First-principles data

Ti2CF2 (P-3m1), neutral C vacancy, 35-atom cell, from the pure elements by r2SCAN+D3(BJ) -> formation energy E<sub>f</sub> 3.45 eV
SrPd6In6 (C2/m), neutral In vacancy (site 3 of 3), 26-atom cell, from the pure elements by PET-OMat-S (machine-learned potential) -> formation energy E<sub>f</sub> 1.48 eV
Cd2Zn2Se3Te (Pm), neutral Te interstitial, 32-atom cell, from the pure elements by r2SCAN meta-GGA -> formation energy E<sub>f</sub> 1.97 eV
triclinic In<sub>2</sub>Ga<sub>4</sub>P<sub>3</sub>As<sub>3</sub> (P1), neutral arsenic on the indium site (As<sub>In</sub>) (next to 4 As), 24 atoms per supercell, pure elements as reference by PET-OMat-S+D3(BJ) (machine-learned potential) -> formation energy E<sub>f</sub> 1.44 eV
TaAs2 (C2/m), neutral P interstitial, 36-atom cell, As-rich by r2SCAN meta-GGA -> formation energy E<sub>f</sub> 4.60 eV
ZrOsAs (P31m), neutral As vacancy (next to 3 Os and 6 Zr), 27-atom cell, from the pure elements by r2SCAN+SOC (remark: doubtful: it includes the strain energy of another functional's geometry) -> formation energy E<sub>f</sub> 3.19 eV
trigonal In<sub>5</sub>GaP<sub>2</sub>As<sub>4</sub> (P3m1), neutral gallium on the indium site (Ga<sub>In</sub>) (site 2 of 5), 36 atoms per supercell, pure elements as reference by PET-OMat-S (machine-learned potential) -> formation energy E<sub>f</sub> -0.25 eV
Zr4SnS8 (R-3m), neutral Zr interstitial, 26-atom cell, from the pure elements by PET-OMat-S (machine-learned potential) -> formation energy E<sub>f</sub> -0.74 eV